Simulation summary

hybrid DFT (HSE06) predicts that a Mn substitutional on Ga complexed with a Sc substitutional on Ga (MnGa–ScGa) in GaN (charge +2, spin 1, about Cs symmetry, nucleus: Mn with 4 N at 1.78 to 1.81 Å, part of the defect and with the most spin) (remark: not checked against measurements) has an e²Qq/h (⁵⁵Mn) of 7.32 MHz and an EFG asymmetry parameter η of 0.23.